Calculated properties

Crystal, Space group, System, Theory, Remark, Result
Rh, Fm-3m, "randomly placed W atoms on Rh sites, 5.8 per 100 lattice sites", DFT-PBEsol, -, "electronic density of states at the Fermi energy, N(EF) 1.1 states/(eV atom)"
molybdenum (Mo), Im-3m, "random substitution of molybdenum by chlorine, 3.0 for every 100 atomic sites of the perfect crystal", LDA on PBEsol geometries, -, "electronic density of states at the Fermi energy, N(EF) 0.60 states/(eV atom)"
nickel monoaluminide (NiAl), Pm-3m, "random substitution of aluminum by tantalum, 12% Al-site defects, equivalent to 6.1 in every 100 lattice sites, spins initialized ferromagnetically", r2SCAN on PBEsol geometries, this functional tends to overestimate metals' moments, "electronic density of states at the Fermi energy, N(EF) 0.42 states/(eV atom)"
CoSi2, Fm-3m, "randomly placed Cl atoms on Co sites, 2.9 per 100 lattice sites, or 9% of the Co sites", DFT-PBEsol, many defects may have changed form on relaxing, "electronic density of states at the Fermi energy, N(EF) 0.24 states/(eV atom)"
Cu, Fm-3m, "randomly placed Mn atoms on Cu sites, 2.9 per 100 lattice sites, begun with parallel moments", LDA on PBEsol geometries, from only two cells, "electronic density of states at the Fermi energy, N(EF) 0.35 states/(eV atom)"
nickel monosilicide (NiSi), Pnma, "random substitution of nickel by cobalt, concentration 24% on the nickel sublattice, 12.0 per 100 sites overall", r2SCAN on PBEsol geometries, -, "electronic density of states at the Fermi energy, N(EF) 0.26 states/(eV atom)"
non-crystalline Ru36Si24O40, -, quenched from the melt, DFT-PBEsol, "its elements have begun to separate, so it may depend on the cell's size; a learned potential made the glass", D(EF) 0.45 states/(eV atom)
OsAl, Pm-3m, "free-standing 1.06 nm thick (110) film, 5 atomic layers", DFT-r2SCAN, -, "electronic density of states at the Fermi energy, N(EF) 0.926 states/(eV atom)"